hybrid DFT (HSE06) predicts that the Hf<sub>Cd</sub> defect in zinc-blende CdS (remark: a further charge may be stable) has a most positive stable charge state of 2 e and a minimum stable charge q<sub>min</sub> of 0.00 e.

hybrid DFT (HSE06) gives the Ru<sub>i</sub> defect in zinc-blende GeSi (remark: a lower state may be missing; a charge may not be stable; this method missed its lab check) a most positive stable charge state of 1 e and a minimum stable charge q<sub>min</sub> of 0.00 e.